Simulation summary

Within rev-vdW-DF2, the (100) surface of InAl4Sb5 (I-4m2) (6.6 Å film) (remark: doubtful: it includes the strain energy of another functional's geometry) is found to have a surface energy σ of 0.7 J m⁻².